{"compound": "amorphous InGaZnO4 with a low mass density of 5.53 g cm⁻³", "system": "Ga atom (with a share of the trapped electrons; neighbours O at 1.84, 1.90 and 1.93 Å; nearest metal Zn at 2.34 Å; 1.7 Å from the defect) at an O vacancy (charge 0; the missing O was bonded to 2 Ga and 3 Zn; nearest metals Zn at 1.7 Å, Ga at 1.7 Å, Ga at 2.3 Å, Zn at 2.4 Å and Zn at 2.5 Å)", "method": "HSE06 on r²SCAN geometries", "remark": "such values missed their lab check; a learned potential made the glass", "C_Q(⁷¹Ga) [MHz]": -11.3, "η_Q": 0.63}